Calculated properties

At the DFT (PBEsol) level, a barium-on-lanthanum substitution in hexagonal Ge3 La1 V1 (space group P6₃/mmc, #194) (1/6 substitution) shows a DOS within ~0.4 eV of E_F of 0.432 states/eV per atom.